Calculated properties

Ba₂PdO₃ in Immm by DFT (PBE) → formation energy -1.97 eV/atom
TlYSe₂ in P6₃/mmc by r2SCAN+rVV10 → formation energy -1.60 eV/atom
Ir₃In₈ in Pm3̄m by DFT (PBE) → formation energy -0.11 eV/atom
Ag₂CO₃ in P6̄2m by r2SCAN+D4 → formation energy -0.82 eV/atom; vs measured: Ag2CO3 (P21/m): formation enthalpy = -505.9 kJ/mol (298 K)
MgRu₂P₂ in I4/mmm by r2SCAN meta-GGA → formation energy -0.72 eV/atom
Cr₃F₈ in P1̄ by HSE06 hybrid DFT → formation energy -2.98 eV/atom
K2NiF4-type Ca₂SiO₄ by r2SCAN meta-GGA → formation energy -3.17 eV/atom; vs measured: Ca2SiO4 (phase not stated): formation enthalpy = -2307.5 kJ/mol (single crystal, 298 K)
rocksalt ThSe, without spin polarization by r2SCAN meta-GGA → formation energy -1.72 eV/atom
Mn₃Fe₃O₈ in R3̄m by r2SCAN meta-GGA → formation energy -1.86 eV/atom
Sr₂TlIn in Fm3̄m, without spin polarization by r2SCAN meta-GGA → formation energy -0.53 eV/atom
GaAl(BO3)2 in R32 by HSE06 hybrid DFT → formation energy -2.52 eV/atom
K₃Ba₂CaBi₃ in Imm2 by vdW-DF-cx → formation energy -0.65 eV/atom